DFT results

r2SCAN+U gives CaFeF5 (P21/c, No. 14) an average net Bader charge per Ca atom of 1.71 e, an average net Bader charge per Fe atom of 2.16 e and an average net Bader charge per F atom of -0.77 e. DFT-r2SCAN gives Rb2LuSi4O10F (P21/m, No. 11) an energy separation between the two highest valence bands of 0.00 eV. DFT-r2SCAN predicts that MnCo2 (C2/m, No. 12) has a net magnetization of 2.4 μB per atom. r2SCAN+rVV10 gives ScTi2Te4 (C2/m, No. 12) a plasma frequency ω_p of 1.21 eV, a r.m.s. Fermi speed of 1.88 ×10⁵ m/s, a resistivity–mean free path product (ρλ) of 66.2 ×10⁻¹⁶ Ω m², a lowest plasma frequency ω_p of 0.42 eV, a largest principal plasma frequency of 1.95 eV and a resistivity × MFP along the best axis of 26.1 ×10⁻¹⁶ Ω m². DFT-r2SCAN predicts that Sr5Pt2 (C2/c, No. 15) has an electron occupation of the 5d subshell per platinum atom of 9.6 and a band center ε_5d − E_F of occupied Pt states of -2.87 eV. DFT-r2SCAN gives Sc5PtAl4 (P4/mmm, No. 123) an imaginary part of the interband dielectric function at 0.5 eV of 27, an imaginary part of the interband dielectric function at 0.75 eV of 27, an imaginary part of the interband dielectric function at 1 eV of 24, an imaginary part of the interband dielectric function at 1.25 eV of 25, an imaginary part of the interband dielectric function at 1.5 eV of 35 and an imaginary part of the interband dielectric function at 2 eV of 26. r2SCAN+rVV10 predicts that C2H3Cd2N3O5S (C2/c, No. 15) has an electron occupation of the 2p subshell per nitrogen atom of 3.6, a centre of gravity of the occupied N 2p states with respect to the top of the valence band of -3.67 eV, an electron occupation of the 1s subshell per hydrogen atom of 0.6, a centre of gravity of the occupied H 1s states with respect to the top of the valence band of -6.09 eV, an electron occupation of the 3p subshell per sulfur atom of 1.2 and a centre of gravity of the occupied S 3p states with respect to the top of the valence band of -6.29 eV. r2SCAN+rVV10 predicts that Rb2MnSiSe4 (Fddd, No. 70) has a ΔE_hull of 38 meV atom⁻¹, an E_coh per atom of 3.66 eV atom⁻¹ and a calculated density of 3.80 g/cm^3. DFT-r2SCAN predicts that ZrGe2O6 (C2/c, No. 15) has an electron occupation of the 2p subshell per oxygen atom of 5.0 and a centre of gravity of the occupied O 2p states with respect to the top of the valence band of -1.96 eV. r2SCAN+rVV10 predicts that BaAuSb (I41md, No. 109) has an imaginary part of the interband dielectric function at 3 eV of 10 and an imaginary part of the interband dielectric function at 5 eV of 7.8. DFT-r2SCAN gives VCrB3 (Cmcm) an elastic tensor component C11 of 480 GPa, an elastic tensor component C12 of 103 GPa, an elastic tensor component C13 of 107 GPa, an elastic tensor component C22 of 640 GPa, an elastic tensor component C23 of 85.4 GPa and an elastic tensor component C33 of 634 GPa. r2SCAN + SOC gives NiNb3Se6 (P6322, No. 182) an orbital magnetic moment of nickel with spins along c of 0.066 μB and a Ni orbital moment for magnetization along the a axis of 0.058 μB. DFT-r2SCAN predicts that La4RuGe3 (Pmm2) has a worst-axis ρ_0λ of 186 ×10⁻¹⁶ Ω m². DFT-r2SCAN gives Ir6Sn5B2 (P-62m) an electronic density of states N(E_F) with SO coupling of 0.20 per eV per atom. DFT-HSE06 predicts that Li4NpS5 (I4/m, No. 87) has a theoretical smallest valence-to-conduction band separation at the same k-point of 1.61 eV. DFT-r2SCAN gives Fe3Ni2 (P4/mmm, No. 123) a mean atomic volume of 11 A^3/atom.